First-principles data

Calculations on GaAgHf4N2 in P-6m2 with r2SCAN meta-GGA yield a formation enthalpy of -1.07 eV atom⁻¹.

Calculations on Ni2TaB2 in I4/mmm with r²SCAN+rVV10 yield a formation enthalpy of -0.57 eV atom⁻¹.

Calculations on ScZr4Mg in Cmmm with GGA-PBEsol yield a formation enthalpy of 0.04 eV atom⁻¹.

Calculations on Pt3SSe5 in R3 with r2SCAN meta-GGA (remark: doubtful: it includes the strain energy of another functional's geometry) yield a formation enthalpy of -0.45 eV atom⁻¹.

With PET-OMat-S (machine-learned potential), we obtain for Rh3Pt in P4/mmm a formation enthalpy of -0.02 eV atom⁻¹.

With r2SCAN meta-GGA, we obtain for CsRbIn2I4 in C2 a formation enthalpy of -1.23 eV atom⁻¹.

Calculations on VLu2AsO8 in I-4m2 with r²SCAN+D3(BJ)-ATM yield a formation enthalpy of -2.94 eV atom⁻¹.

With MACE-MPA-0 (machine-learned potential), we obtain for ordered Sn2Se0.5S2.5 in Pm (remark: doubtful: it includes the strain energy of another functional's geometry) a formation enthalpy of -0.33 eV atom⁻¹.

Calculations on SnTa2 in I4/mmm with SOGGA yield a formation enthalpy of -0.10 eV atom⁻¹.

With r2SCAN meta-GGA, we obtain for Mg2Ba3As4 in C2/m a formation enthalpy of -1.21 eV atom⁻¹.

With DFT-LDA, we obtain for PdNiIn2 in P4/mmm a formation enthalpy of -0.34 eV atom⁻¹.

With HSE06 hybrid DFT, we obtain for Pt3Mg2Si in R-3m (remark: doubtful: it includes the strain energy of another functional's geometry) a formation enthalpy of -0.97 eV atom⁻¹.

With r2SCAN meta-GGA, we obtain for AlB4N5 in I-4m2 a formation enthalpy of -1.18 eV atom⁻¹.

With PET-OMat-S (machine-learned potential), we obtain for Hg3HfTi2N6 in C2/m a formation enthalpy of -0.50 eV atom⁻¹.

Calculations on Ga3PAsSb in Cm with SevenNet-0 (machine-learned potential) yield a formation enthalpy of -0.27 eV atom⁻¹.

Calculations on Ba3Pb2SnS6 in C2 with DFT-LDA (remark: doubtful: it includes the strain energy of another functional's geometry) yield a formation enthalpy of -1.36 eV atom⁻¹.